DFT results

Q: What does GFN1-xTB (tight binding) give for C substituting for Si (site 1 of 2) in Ge3Si (space group P3m1) (1 in 8)?
A: The calculated gap between filled and empty levels is 0.000 eV.

Task: estimate the PBEsol result for a (0001) slab of beta-Ge3N4 (space group P6_3/m) (6.2 Å film).
Answer: ionization potential 6.27 eV